low-density amorphous InGaZnO4 (4.75 g/cm³) with one O atom replaced by Cl, charge -1, as a chloride ion, with two electrons trapped near it, with Cl bonded to Zn at 2.42 Å, In at 2.53 Å / r2SCAN (remark: a learned potential made the glass; the ion has left its site, so it's more like an interstitial near a neutral vacancy) / wavenumber of the highest harmonic normal mode of the defect in a frozen host: 207 cm^-1 / Bader charge q_Bader of that Cl: -0.65 e